Simulation summary

r2SCAN+rVV10 predicts that chalcopyrite ZnSnAs2 (space group I-42d) has a density of 5.55 g/cm³, an energy above competing phases of -96 meV/atom and a cohesive energy of 3.05 eV/atom. Measurements on it find a density of 5.53 g/cm³ (chalcopyrite, pycnometric). DFT-r2SCAN predicts that YPd₂Ga (space group Pnma) has a density of 8.46 g/cm³, an energy above competing phases of -14 meV/atom, a cohesive energy of 4.71 eV/atom and a states at Fermi level of 0.57 per eV per atom. DFT-r2SCAN predicts that ordered Ta₀.₂₅Nb₀.₇₅ (space group Fm3̄m) has a density of 10.58 g/cm³, an energy above competing phases of 7 meV/atom, a cohesive energy of 6.81 eV/atom and a states at Fermi level of 1.38 per eV per atom. DFT-r2SCAN predicts that NbCuSi₂ (space group P4/nmm) has a density of 6.32 g/cm³, an energy above competing phases of -34 meV/atom, a cohesive energy of 5.37 eV/atom and a states at Fermi level of 0.15 per eV per atom. r2SCAN+U gives LaCrO₄Cl (space group C2/m) a density of 3.79 g/cm³ and an energy above competing phases of -21 meV/atom. DFT-r2SCAN gives BaSb₃O₆ (space group R3̄) a density of 5.78 g/cm³, an energy above competing phases of 267 meV/atom, a cohesive energy of 4.27 eV/atom and a states at Fermi level of 0.28 per eV per atom. r2SCAN+rVV10 gives P₄S₃ (space group Pnma) a density of 2.15 g/cm³, an energy above competing phases of 4 meV/atom and a cohesive energy of 3.50 eV/atom. Experimentally, P4S3 (phase not stated) has a density of 2.03 g/cm³ (290 K, orthorhombic). r2SCAN+rVV10 predicts that Cs₂SnTe₅ (space group I4/mcm) has a density of 5.37 g/cm³, an energy above competing phases of -5 meV/atom and a cohesive energy of 2.88 eV/atom. r2SCAN+U predicts that LiGaTiO4 (space group Imma) has a density of 4.33 g/cm³. DFT-r2SCAN gives Ti₄Fe (space group I4/m) a density of 5.29 g/cm³, an energy above competing phases of 42 meV/atom, a cohesive energy of 4.73 eV/atom and a states at Fermi level of 1.12 per eV per atom. DFT-r2SCAN predicts that La₂CdGe₃ (space group Fmmm) has a density of 6.84 g/cm³, an energy above competing phases of 87 meV/atom, a cohesive energy of 4.11 eV/atom and a states at Fermi level of 0.40 per eV per atom. r2SCAN+rVV10 gives Ba₅Bi₂O₂ (space group Ima2) a density of 5.93 g/cm³, an energy above competing phases of 40 meV/atom and a cohesive energy of 4.37 eV/atom. r2SCAN+rVV10 predicts that ZrGeO₄ (space group I4₁/a) has a density of 6.04 g/cm³, an energy above competing phases of -12 meV/atom and a cohesive energy of 6.42 eV/atom. DFT-r2SCAN gives BaIn₂Al₂ (space group I4/mmm) a density of 5.23 g/cm³, an energy above competing phases of 31 meV/atom, a cohesive energy of 3.17 eV/atom and a states at Fermi level of 0.25 per eV per atom. DFT-r2SCAN predicts that Zr₄AlN₂ (space group Cmcm) has a density of 6.29 g/cm³, an energy above competing phases of 53 meV/atom, a cohesive energy of 6.42 eV/atom and a states at Fermi level of 0.37 per eV per atom. r2SCAN+U predicts that MgNi₂F₆ (space group P4₂/mnm) has a density of 4.27 g/cm³ and an energy above competing phases of 2 meV/atom. DFT-r2SCAN predicts that η6-Cu₅Sn₄ has a density of 8.37 g/cm³, an energy above competing phases of 27 meV/atom, a cohesive energy of 3.59 eV/atom and a states at Fermi level of 0.32 per eV per atom. r2SCAN+rVV10 gives Hg(OH)F (space group P2₁2₁2₁) a density of 7.89 g/cm³, an energy above competing phases of -15 meV/atom and a cohesive energy of 2.85 eV/atom. DFT-r2SCAN predicts that Fe₅Pt (space group Cmmm) has a density of 10.49 g/cm³, an energy above competing phases of -5 meV/atom, a cohesive energy of 4.99 eV/atom and a states at Fermi level of 0.38 per eV per atom. DFT-r2SCAN predicts that YPt2Sn (space group P63/mmc) has a density of 12.30 g/cm³, an energy above competing phases of -32 meV/atom, a cohesive energy of 5.77 eV/atom and a states at Fermi level of 0.44 per eV per atom. r2SCAN+rVV10 predicts that Li₂Tl₂GeTe₄ (space group Ibam) has a density of 6.04 g/cm³, an energy above competing phases of 34 meV/atom and a cohesive energy of 2.97 eV/atom. DFT-r2SCAN gives BaPt₂Al (space group Pmmn) a density of 9.70 g/cm³, an energy above competing phases of 17 meV/atom, a cohesive energy of 5.23 eV/atom and a states at Fermi level of 0.36 per eV per atom. DFT-r2SCAN predicts that Cu₂CdSiTe₂Se₂ (space group Fmm2) has a density of 5.62 g/cm³, an energy above competing phases of 35 meV/atom and a cohesive energy of 3.22 eV/atom. r2SCAN+rVV10 gives h-BN a density of 2.33 g/cm³, an energy above competing phases of -1229 meV/atom and a cohesive energy of 6.96 eV/atom. Experimentally, it has a density of 2.27 g/cm³ (hexagonal, ceramic, sintered) and a cohesive energy of 6.6 eV per atom (hexagonal).